Calculated properties

With r2SCAN+rVV10, we obtain for the 8-cation-layer α-Al2O3(10-10) slab (corundum, R-3c) in vacuum (indexed on a 4.8 × 4.8 × 13.0 Å cell, 2×1 cell, bare, doped with 1 Y for Al per 123 Å² cell, dopants in the second cation layer) (remark: this method missed its lab check) a segregation energy relative to the middle of the film (negative = favorable) of -2.754 eV per Y.
With one-shot HSE06 on r2SCAN+rVV10 orbitals and geometries, we obtain for a free-standing (-111) film of 6 cation layers cut from monoclinic (P21/c) HfO2 (bare, doped with 1 Y for Hf and 1 interstitial H per 44 Å² cell, dopants in the second cation layer) (remark: the same calculation in r2SCAN+rVV10 missed its lab check) a segregation energy relative to the middle of the film (negative = favorable) of 0.034 eV per Y.
With LDA on r2SCAN+rVV10 geometries, we obtain for a free-standing (101) slab of tetragonal (P42/nmc) ZrO2 with 6 cation layers (bare slab with 2 Y replacing Zr in the second cation layer and 1 oxygen vacancy per 45 Å² in-plane cell, indices in the 3.6 × 3.6 × 5.2 Å basis) (remark: the same calculation in r2SCAN+rVV10 missed its lab check; the doped film is only metastable with the dopants in the middle) a segregation energy relative to the middle of the film (negative = favorable) of -0.405 eV per Y.
Calculations on a free-standing (100) film of 6 cation layers cut from polar orthorhombic (Pca21) Hf0.5Zr0.5O2 (polar axis c, Hf and Zr in alternate planes, 1×2 cell, bare, doped with 2 Y for Hf and 1 O vacancy per 51 Å² cell, dopants in the outermost cation layer at the face with the lower vacuum level before doping) with r2SCAN+rVV10 (remark: this method missed its lab check; the doped film is only metastable; the doped film is only metastable with the dopants in the middle) yield a segregation energy relative to the middle of the film (negative = favorable) of -0.515 eV per Y.